First-principles data

Ba2CuScO4 (P4/mmm) / r²SCAN+U / r2SCAN+U BTE 4ph share of heat-carrying phonon scattering at room temperature 12.6 %
Li<sub>2</sub>NiO<sub>3</sub> (No. 12) / r²SCAN+U / r2SCAN+U BTE 4ph share of heat-carrying phonon scattering at room temperature 12.8 %
Na<sub>2</sub>Mg<sub>5</sub>Si<sub>4</sub>O<sub>14</sub> (No. 2) / r²SCAN+U / r2SCAN+U BTE 4ph share of heat-carrying phonon scattering at room temperature 18.2 %
Cu<sub>11</sub>Mn<sub>13</sub>O<sub>32</sub> (No. 146), temperature: 300, grain: 50 / r²SCAN+U / r2SCAN+U BTE 4ph share of heat-carrying phonon scattering at room temperature 7.5 % / MFP above which phonons contribute half of κ<sub>L</sub> at room temperature from the Boltzmann transport equation with r²SCAN+U 46.4 nm / fraction of bulk lattice thermal conductivity retained at a grain size of 50 nm (300 K, r2SCAN+U) 65.2 %
CaVO2 (Fd-3m), temperature: 300 / r²SCAN+U / r2SCAN+U BTE 4ph share of heat-carrying phonon scattering at room temperature 3.7 % / MFP above which phonons contribute half of κ<sub>L</sub> at room temperature from the Boltzmann transport equation with r²SCAN+U 205.9 nm
PtTiO<sub>3</sub> (No. 2) / r²SCAN+U / r2SCAN+U BTE 4ph share of heat-carrying phonon scattering at room temperature 6.4 %
Al2VO5 (C2/c), temperature: 300 / r²SCAN+U / r2SCAN+U BTE 4ph share of heat-carrying phonon scattering at room temperature 4.1 % / MFP above which phonons contribute half of κ<sub>L</sub> at room temperature from the Boltzmann transport equation with r²SCAN+U 44.1 nm
Ca2Ge3O8 (C2/m) / r²SCAN+U / r2SCAN+U BTE 4ph share of heat-carrying phonon scattering at room temperature 5.8 % / fraction of bulk lattice thermal conductivity retained at a grain size of 50 nm (300 K, r2SCAN+U) 53.9 %
scheelite-type BaWO4 (I41/a) / r²SCAN+U / r2SCAN+U BTE 4ph share of heat-carrying phonon scattering at room temperature 9.1 %
gamma-tungsten(VI) oxide / r²SCAN+U / r2SCAN+U BTE 4ph share of heat-carrying phonon scattering at room temperature 8.5 %
ZrV2O4 (Cmmm), temperature: 300 / r²SCAN+U / r2SCAN+U BTE 4ph share of heat-carrying phonon scattering at room temperature 7.0 % / MFP above which phonons contribute half of κ<sub>L</sub> at room temperature from the Boltzmann transport equation with r²SCAN+U 40.9 nm
Cu<sub>2</sub>ZnO<sub>4</sub> (No. 141) / r²SCAN+U / r2SCAN+U BTE 4ph share of heat-carrying phonon scattering at room temperature 7.2 % / gain in phonon thermal conductivity at room temperature with a single isotope per element (r2SCAN with a Hubbard U) 4.3 %